{"formula": "NbSeI2", "case": "sheet, +2.4% biaxial strain in its plane", "xc": "PBEsol", "mean nearest-neighbour distance [Å]": 2.561, "thickness d from the bottommost to the topmost atom [Å]": 4.402, "minimum first-shell distance around Se [Å]": 2.298, "maximum distance from Se to its first-shell neighbors [Å]": 2.298}
{"formula": "SbVAs2F2", "sg": "No. 187", "case": "-1.5% isotropic strain within the (0001) plane", "xc": "PBE+D3(BJ)", "out-of-plane strain normal to (0001) [%]": 0.537}